First-principles data

r²SCAN predicts that tetragonal K1 Np1 O4 (space group P4/nmm) has a density of 5.87 g/cm³, an energy above competing phases of 151 meV/atom and a cohesive energy of 5.27 eV/atom.

r2SCAN+rVV10 predicts that SrGe2Br4 (space group P-3m1) has a density of 3.97 g/cm³, an energy above competing phases of 71 meV/atom and a cohesive energy of 3.49 eV/atom.

GGA-PBE predicts that rhombohedral Nd1 Rb1 S2 (space group R-3m) has a density of 4.09 g/cm³ and an energy above competing phases of -158 meV/atom.

r²SCAN predicts that RbMgMnSb2 (space group I-4m2) has a density of 4.34 g/cm³, an energy above competing phases of 49 meV/atom, a cohesive energy of 2.64 eV/atom and a states at Fermi level of 0.34 per eV per atom.

GGA-PBE gives CrVCl6 (space group R-3) a density of 3.04 g/cm³, an energy above competing phases of 123 meV/atom and a cohesive energy of 3.38 eV/atom.

r²SCAN gives Cu2VO4 (space group I41/amd) a density of 5.14 g/cm³, an energy above competing phases of -7 meV/atom, a cohesive energy of 5.00 eV/atom and a states at Fermi level of 0.33 per eV per atom.

r²SCAN gives orthorhombic Hf2 O6 Sn1 (space group Pbcn) a density of 8.69 g/cm³ and a cohesive energy of 6.80 eV/atom.

r2SCAN+rVV10 predicts that cubic Ca1 O4 Tm2 (space group Fd-3m) has a density of 7.03 g/cm³ and an energy above competing phases of 52 meV/atom.

r2SCAN+rVV10 gives hexagonal Cu1 Mn3 Y2 (space group P63/mmc) a density of 6.00 g/cm³, a cohesive energy of 3.94 eV/atom and a states at Fermi level of 0.777 per eV per atom.

r²SCAN predicts that Ni2In5Sn (space group Amm2) has a density of 7.94 g/cm³, an energy above competing phases of 51 meV/atom, a cohesive energy of 3.17 eV/atom and a states at Fermi level of 0.38 per eV per atom.

r2SCAN+rVV10 gives MoO3 (space group Pm) a density of 4.48 g/cm³, an energy above competing phases of 47 meV/atom and a cohesive energy of 5.68 eV/atom. When MoO3 (Pnma) is measured, the density is 4.7 g/cm³ (298 K). When MoO3 (rhombic, Pnma) is measured, the cohesive energy is 5.5367 eV per atom (0 K).

r²SCAN gives tetragonal Be2 Hf5 P1 (space group I4/mcm) a density of 11.36 g/cm³, an energy above competing phases of 116 meV/atom, a cohesive energy of 5.74 eV/atom and a states at Fermi level of 0.83 per eV per atom.

r²SCAN gives tetragonal As2 La1 Mn2 (space group I4/mmm) a density of 6.46 g/cm³, an energy above competing phases of 9 meV/atom, a cohesive energy of 4.17 eV/atom and a states at Fermi level of 0.41 per eV per atom.

r2SCAN+D3 gives Cd(OH)2 (space group Cmc21) a density of 4.74 g/cm³ and an energy above competing phases of 40 meV/atom. As measured, Cd(OH)2 (phase not stated) has a density of 4.79 g/cm³ (288 K, listed as trigonal or amorphous).

r2SCAN+rVV10 gives cubic Cs1 Mg1 Nb1 O4 (space group F-43m) a density of 3.22 g/cm³, an energy above competing phases of 95 meV/atom and a cohesive energy of 5.72 eV/atom.

HSE predicts that CuTe (space group P-6m2) has a density of 6.11 g/cm³. When CuTe (orthorhombic, Pmmn) is measured, the density is 7.09 g/cm³ (298 K).

r²SCAN gives orthorhombic Ba1 Br3 Cs1 (space group Cmcm) a density of 3.87 g/cm³, an energy above competing phases of 38 meV/atom and a cohesive energy of 3.66 eV/atom. Measurements on Ba1 Br3 Cs1 (phase not stated) find a density of 3.8 g/cm³ (single crystal, Eu-doped).

r2SCAN+rVV10 predicts that monoclinic F1 O4 Pb1 Re1 (space group P21) has a density of 7.78 g/cm³, an energy above competing phases of 15 meV/atom and a cohesive energy of 5.26 eV/atom.

GGA-PBE gives hexagonal Au1 Bi1 La1 (space group P63/mmc) (treated as non-magnetic) a density of 10.42 g/cm³, a cohesive energy of 4.11 eV/atom and a states at Fermi level of 0.06 per eV per atom.

r2SCAN+rVV10 predicts that orthorhombic Cl6 Cs1 K1 Sr2 (space group Pmmn) has a density of 2.94 g/cm³, an energy above competing phases of 35 meV/atom and a cohesive energy of 4.01 eV/atom.

r²SCAN gives hexagonal Mo1 S6 Sn1 Ta2 (space group P6322) a density of 6.16 g/cm³, an energy above competing phases of -11 meV/atom and a cohesive energy of 5.31 eV/atom.

r2SCAN+rVV10 predicts that cubic Cs2 I6 Na1 Sc1 (space group Fm-3m) has a density of 4.34 g/cm³, an energy above competing phases of 13 meV/atom and a cohesive energy of 3.17 eV/atom.

r²SCAN gives tetragonal Au2 Pb1 S2 (space group P41212) a density of 8.88 g/cm³, an energy above competing phases of 6 meV/atom and a cohesive energy of 3.44 eV/atom.

r²SCAN gives monoclinic Eu1 O4 Sb1 (space group P2/c) a density of 7.05 g/cm³ and a cohesive energy of 4.96 eV/atom.